Computed values

rhombohedral CaZnO<sub>2</sub> [R-3m], R3m order with 50% unlike pairs; LDA (remark: doubtful: it includes the strain energy of another functional's geometry); energy relative to the R-3m order with 25% unlike pairs -13.05 meV/atom
MgZnO2 [R-3m], R-3m order with 12% unlike pairs; rigid-ion Morse (force field); energy relative to the R-3m order with 25% unlike pairs 0.119 meV/atom
rhombohedral ordered Sc<sub>0.5</sub>Al<sub>0.5</sub>N [R-3m]; PET-OMat-S (machine-learned potential); energy relative to the R-3m order with 25% unlike pairs -4.890 meV/atom